Calculated properties

PET-OMat-S (machine-learned potential) run on In3Al4P4As3 [R3m, no. 160] finished: lowest q = 0 optical phonon frequency ν_opt (minus sign if imaginary) = 30.34 cm-1
DFT (PBEsol) run on Pb3ZnTe4 [C2/m, no. 12] finished: modulus of rigidity (Hill average) = 16.00 GPa, isotropic Young's modulus in the Voigt–Reuss–Hill (VRH) scheme = 43.13 GPa, Voigt-Reuss-Hill Poisson ratio ν_VRH = 0.348, aggregate compressional wave velocity VP = 2.896 km s⁻¹, S-wave velocity of the polycrystalline material = 1.400 km s⁻¹, ΘD (elastic) = 150.0 K